Computed values

Within r2SCAN, ordered P-for-As substitution (1 per 8 As sites) in GaAs (F4̄3m, #216) (neutral Ga₈As₇P supercell, space group F4̄3m, (111)[112̄] shear, all other stress components relaxed) is found to have a bond distance r_Ga–As (bond with the largest elongation, shear strain 17.5%) of 2.494 Å, a bond distance r_Ga–As (bond with the largest elongation, shear strain 21%) of 2.505 Å, a bond distance r_Ga–As (bond with the largest elongation, shear strain 24.5%) of 2.520 Å, a bond distance r_Ga–As (bond with the largest elongation, shear strain 28%) of 2.535 Å, a bond distance r_Ga–As (bond with the largest elongation, shear strain 31.5%) of 2.553 Å and a bond distance r_Ga–As (bond with the largest elongation, shear strain 35%) of 2.569 Å.